Computed values

## β-beryllium
r2SCAN meta-GGA results
optical reflectivity R at 450 nm: 43 %
optical reflectivity R at 550 nm: 39 %
optical reflectivity R at 633 nm: 42 %
optical reflectivity R at 650 nm: 44 %

## Nb3C2S (#194)
r2SCAN meta-GGA results
optical reflectivity R at 450 nm: 59 %
optical reflectivity R at 550 nm: 66 %
optical reflectivity R at 633 nm: 70 %
optical reflectivity R at 650 nm: 70 %

## YSc2GeC (#123)
r2SCAN meta-GGA results
optical reflectivity R at 450 nm: 41 %
optical reflectivity R at 550 nm: 43 %
optical reflectivity R at 633 nm: 44 %
optical reflectivity R at 650 nm: 44 %

## Sr2Ni4Ga3Ge (#115)
r2SCAN meta-GGA results
optical reflectivity R at 450 nm: 49 %
optical reflectivity R at 550 nm: 61 %
optical reflectivity R at 633 nm: 66 %
optical reflectivity R at 650 nm: 66 %

## Pd7CuAg4 (P-3m1)
r2SCAN meta-GGA results
optical reflectivity R at 450 nm: 57 %
optical reflectivity R at 550 nm: 59 %
optical reflectivity R at 633 nm: 64 %
optical reflectivity R at 650 nm: 64 %

## Y8As3Te4Se (#166)
r2SCAN+rVV10 results
optical reflectivity R at 450 nm: 25 %
optical reflectivity R at 550 nm: 23 %
optical reflectivity R at 633 nm: 19 %
optical reflectivity R at 650 nm: 19 %

## La3Ga2Ge3 (#108)
r2SCAN meta-GGA results
optical reflectivity R at 450 nm: 53 %
optical reflectivity R at 550 nm: 50 %
optical reflectivity R at 633 nm: 49 %
optical reflectivity R at 650 nm: 50 %

## SrY2Pt9 (#166)
r2SCAN meta-GGA results
optical reflectivity R at 450 nm: 55 %
optical reflectivity R at 550 nm: 60 %
optical reflectivity R at 633 nm: 63 %
optical reflectivity R at 650 nm: 62 %

## K2Ag (#191)
r2SCAN meta-GGA results
optical reflectivity R at 450 nm: 53 %
optical reflectivity R at 550 nm: 59 %
optical reflectivity R at 633 nm: 54 %
optical reflectivity R at 650 nm: 52 %

## CaCrAs2 (R-3m)
r2SCAN meta-GGA results
optical reflectivity R at 450 nm: 40 %
optical reflectivity R at 550 nm: 39 %
optical reflectivity R at 633 nm: 36 %
optical reflectivity R at 650 nm: 35 %

## AuSn3Te2 (#139)
r2SCAN+rVV10 results
optical reflectivity R at 450 nm: 73 %
optical reflectivity R at 550 nm: 71 %
optical reflectivity R at 633 nm: 66 %
optical reflectivity R at 650 nm: 66 %

## LaAuZn11 (#12)
r2SCAN meta-GGA results
optical reflectivity R at 450 nm: 70 %
optical reflectivity R at 550 nm: 71 %
optical reflectivity R at 633 nm: 68 %
optical reflectivity R at 650 nm: 68 %

## Ba4CaB3N6 (#229)
r2SCAN meta-GGA results
optical reflectivity R at 450 nm: 12 %
optical reflectivity R at 550 nm: 9 %
optical reflectivity R at 633 nm: 11 %
optical reflectivity R at 650 nm: 12 %

## Ni8Si2P (#12)
r2SCAN meta-GGA results
optical reflectivity R at 450 nm: 49 %
optical reflectivity R at 550 nm: 53 %
optical reflectivity R at 633 nm: 53 %
optical reflectivity R at 650 nm: 54 %

## MnCoRuZn (#216)
r2SCAN meta-GGA results
optical reflectivity R at 450 nm: 55 %
optical reflectivity R at 550 nm: 58 %
optical reflectivity R at 633 nm: 61 %
optical reflectivity R at 650 nm: 61 %

## Rh3Pt4Cu2 (C2/m)
r2SCAN meta-GGA results
optical reflectivity R at 450 nm: 70 %
optical reflectivity R at 550 nm: 75 %
optical reflectivity R at 633 nm: 76 %
optical reflectivity R at 650 nm: 77 %

## Ba3SrNi (#221)
r2SCAN meta-GGA results
optical reflectivity R at 450 nm: 56 %
optical reflectivity R at 550 nm: 62 %
optical reflectivity R at 633 nm: 57 %
optical reflectivity R at 650 nm: 57 %

## V2Ru3Ir3 (#6)
r2SCAN meta-GGA results
optical reflectivity R at 450 nm: 71 %
optical reflectivity R at 550 nm: 66 %
optical reflectivity R at 633 nm: 63 %
optical reflectivity R at 650 nm: 63 %

## ThGeS (#139)
r2SCAN meta-GGA results
optical reflectivity R at 450 nm: 37 %
optical reflectivity R at 550 nm: 38 %
optical reflectivity R at 633 nm: 39 %
optical reflectivity R at 650 nm: 39 %

## Y3AuZn8 (R3m)
r2SCAN meta-GGA results
optical reflectivity R at 450 nm: 57 %
optical reflectivity R at 550 nm: 60 %
optical reflectivity R at 633 nm: 63 %
optical reflectivity R at 650 nm: 64 %

## Ta3Nb4Sn (#123)
r2SCAN meta-GGA results
optical reflectivity R at 450 nm: 46 %
optical reflectivity R at 550 nm: 53 %
optical reflectivity R at 633 nm: 58 %
optical reflectivity R at 650 nm: 59 %

## Y3Pt4Si4 (Immm)
r2SCAN meta-GGA results
optical reflectivity R at 450 nm: 44 %
optical reflectivity R at 550 nm: 49 %
optical reflectivity R at 633 nm: 48 %
optical reflectivity R at 650 nm: 48 %

## CaAuGa2Al (#44)
r2SCAN meta-GGA results
optical reflectivity R at 450 nm: 59 %
optical reflectivity R at 550 nm: 61 %
optical reflectivity R at 633 nm: 58 %
optical reflectivity R at 650 nm: 57 %

## TiCo4Al3 (#139)
r2SCAN meta-GGA results
optical reflectivity R at 450 nm: 48 %
optical reflectivity R at 550 nm: 47 %
optical reflectivity R at 633 nm: 43 %
optical reflectivity R at 650 nm: 43 %